Calculated properties

crystal & space group & case & functional & remark & result \\
\hline
dissociation of adsorbed WO$_2$Cl$_2$ into adsorbed WO$_2$Cl and Cl on O-covered, Si-terminated tetragonal WSi$_2$(112) (12.1 O nm⁻²) & - & slab area 1.24 × 10⁻¹⁴ cm² per cell & RPBE//rev-vdW-DF2 & the saddle has no imaginary mode on a rigid slab; the surface itself rearranges; the layer rearranges into a higher form than its reference, and a lower one may exist; may include a further rebuilding of the surface & E$_{TS}$ − E(gas-phase reactant) 2.16 eV; coverage-induced shift of the transition-state energy from its clean-surface value, both relative to the gas phase 3.14 eV \\
amorphous In-Ga-Zn oxide (In:Ga:Zn = 3:2:1) & - & O atom (bonded to 1 In and 2 Ga; 3.83 Å from the defect) at interstitial H (charge +1; as a hydroxyl; nearest metals Zn at 2.4 Å, In at 2.6 Å, Zn at 2.8 Å, Ga at 3.2 Å and Ga at 3.4 Å) & HSE06 on r²SCAN geometries & such values missed their lab check; a learned potential made the glass; the sign means little, as η is near 1 & NQCC C_Q for ¹⁷O 4.33 MHz \\
H_i near the a-La$_2$O$_3$/a-SiO$_2$ interface & - & layer: amorphous La$_2$O$_3$, distance from interface 1: 1.6 Å, bonded atoms: 1 La + 1 O (charge +1), 3 La (charge -1) & HSE06 hybrid DFT & one site in one model; one charge is only metastable; the H stays a proton, with its electrons on the stack's own atoms; its depth differs with its charge; this method missed its lab check; includes rebonding & vertical CTL (0 → +1) referenced to the VBM of a-La$_2$O$_3$ 2.85 eV; E$_{rel}$ (q: 0 → +1, after the vertical transition) 2.07 eV; 1D configuration coordinate offset ΔQ, charge states +1/0 19.1 amu^½ Å \\
transition state 1 in the aqueous-phase Al–Sb scission of the AlSb model cluster AlCl₂(H₂O)-SbH₂ by HCl & - & 3 further explicit waters, etchant at 1 mol/L, its parts already together, direct path with no adduct; at this point: H transfer & B3LYP-D4/C-PCM & - & Al-Sb bond distance (bond to the leaving group) 2.660 Å; imaginary frequency (absolute value) 675 cm^-1 \\
a shorted capacitor of tetragonal (P4mm) PbZr0.5Ti0.5O3 (001) between Ni-ended NiAl(001) electrodes & - & 16 cation planes thick, ending in (Zr,Ti)O2 below and PbO above, ordered alloy, CsCl-type NiAl strained to fit the film, abrupt single-domain model, polarized toward the top interface, planes counted from the interface that the polarization points away from & r²SCAN+rVV10 & not checked against measurements & avg. cation Bader charge, cation plane no. 1 2.38 e; avg. cation Bader charge, cation plane no. 2 1.41 e; avg. cation Bader charge, cation plane no. 3 2.46 e; avg. cation Bader charge, cation plane no. 4 1.40 e; avg. cation Bader charge, cation plane no. 5 2.46 e; avg. cation Bader charge, cation plane no. 6 1.40 e \\
theta-Al$_2$O$_3$ & - & oxygen divacancy (V$_{\mathrm{O}}$–V$_{\mathrm{O}}$), charge -1, spin 1/2, on the O site with 3 Al at a mean 1.83 Å and the O site with 3 Al at a mean 1.79 Å, about C1 symmetry, nucleus: Al with 6 O at 1.84 to 2.04 Å, 5.28 Å from the atom with the most spin & r²SCAN on HSE06 geometries & - & ²⁷Al quadrupolar coupling constant 3.25 MHz; spin density integrated over the atom's Voronoi cell 0.007 electrons \\
dangling bond on a Ga atom back-bonded to two As and one O, near the interface between Al$_2$O$_3$ and In$_{0.5}$Ga$_{0.5}$As(001) terminated by cations & - & 0.5 Å into the In0.5Ga0.5As from interface 2, the lower cation-terminated (001) face of In0.5Ga0.5As against Al2O3, total charge 0, reaction: Ga-H + HCl → Ga-Cl + H2 & r2SCAN meta-GGA & one path at one site in one model; not checked against measurements & reaction energy from isolated reactants to isolated products -1.10 eV \\
gas-phase reaction HfCp2Cl2 + Si(NH2)4 → Hf(NH2)CpCl2 + Si(NH2)3(cyclo[CHCHCHCHCH]) & - & second reactant: a molecular model of an amino group; surface modeled: silicon nitride & transition-state theory with Eckart tunneling on ωB97M-V//ωB97X-D3(BJ) & not checked against measurements; another of the model's groups binds in the highest saddle, which may lie too low & log10 per-collision reaction probability (HPL, 100 °C) -23.4; log10 per-collision reaction probability (HPL, 200 °C) -20.1; log10 per-collision reaction probability (HPL, 300 °C) -17.9; log10 per-collision reaction probability (HPL, 400 °C) -16.4 \\
bond-breaking step that turns adsorbed CH$_3$O into adsorbed CH$_3$ plus oxygen adatom on Co/Si-terminated CoSi$_2$(110) & - & - & rev-vdW-DF2 & - & d(C–O) at the transition state for the bond being cleaved 2.34 Å; absolute value of the transition-state imaginary frequency, frozen slab 172 cm^-1; q$_{ads}$(TS), net Bader charge -1.38 e; zero-point vibrational energy correction to the forward reaction barrier -0.16 eV \\
crystalline InGaZnO$_4$ (R3m) at a substitutional V doping level of 1.4×10²¹/cm³ (Zn-site fraction 11.1%) & - & non-SOC calculation, crystal with distinct Ga and Zn layers, ordered array of charge-neutral dopants, undoped lattice constants from r2SCAN & HSE06 on r²SCAN geometries & not checked against measurements; one dopant per cell can't show mixed charge states & number of free electrons donated by each dopant atom 1 \\
Ni impurity at the (11$\bar{2}$3) symmetric tilt boundary with [1$\bar{1}$00] tilt axis in hexagonal close-packed Ru & - & Ru substitutional site, 1.7 Å off the boundary plane, 1 solute/0.83 nm² & r2SCAN meta-GGA & this method missed its lab check & dopant or impurity segregation energy, bulk Ru substitutional site as zero (negative if trapped) -0.31 eV \\
orthorhombic Hf$_{0.5}$Zr$_{0.5}$O$_2$ film between (001)-oriented tungsten electrodes & - & interstitial H (3.0 Å into the electrode from the electrode's outer plane that the polarization points towards; nearest its centre are H at 0.0 Å, W at 1.8 Å and W at 1.9 Å) in a stack & PBEsol on r²SCAN geometries & atoms' shifts narrowly missed their lab check; one small model of the interface & initial-state contribution to the defect-induced W 4f binding-energy shift ΔE$_B$, averaged over 5 atoms at a distance of 3.6 Å from the defect center 0.01 eV; change in initial-state W 4f binding energy caused by the defect at one atom 3.7 Å from its centre 0.02 eV; change in initial-state W 4f binding energy caused by the defect at one atom 3.8 Å from its centre 0.02 eV \\
an α-In2Se3-type monolayer of AlGaTe3 (Te-Al-Te-Ga-Te from the bottom) & - & the polar form is the one with its fourfold metal below, in a form with one fourfold metal, as in the reversed form, but sheared, on its own relaxed lattice & r2SCAN meta-GGA & not checked against measurements; the gap closes away from the polar form, so it's sensitive to the k-mesh; the polar form is unstable & relative energy with respect to the polar structure -256.85 meV per 5-atom cell \\
zinc-blende GaP & F-43m & N on P's site next to interstitial H, charge +1, C3v symmetry, atom: the defect's H, with 1 N as neighbours & r2SCAN meta-GGA & - & highest local vibrational mode (LVM) frequency with only this atom allowed to move 3221 cm^-1; Einstein wavenumber along the intermediate principal axis (all other atoms fixed) 822 cm^-1; lowest vibrational wavenumber from the single-atom partial Hessian (all other atoms frozen) 821 cm^-1 \\
freestanding ZrO$_2$ membrane with (001) faces and 6 cation layers, derived from the monoclinic P21/c polymorph & - & 2×1 cell, bare, 1 Al_Zr + 1 H_i per 54 Å² cell, dopants in the second cation layer & one-shot HSE06 on r²SCAN+rVV10 orbitals and geometries & the same calculation in r2SCAN+rVV10 missed its lab check & E(Al in the given layer) − E(Al at the film center) -0.852 eV per Al \\
clean (001) face of HfO$_2$ in the monoclinic phase & - & surface Hf atom (bonded to 6 O, and to F of the adsorbate; 1.1 Å below the adsorbate-free surface's top heavy atom; Hf-O 1.97 to 2.62 Å, Hf-adsorbate F 2.16 Å) beside reacted hexafluorobutadiene (split into C4F4 (on Hf and O) and 2 × F (on Hf)), adsorbed at a surface density of 0.95 × 10¹⁴ per cm² & HSE06 ΔSCF on r²SCAN+rVV10 geometries & its lab check passed, but had no case like this; the surface is metastable, as it has a lower form; other products may be lower; less sure for a transition metal in a compound & XPS chemical shift of Hf 4f7/2 from the substrate component -0.30 eV \\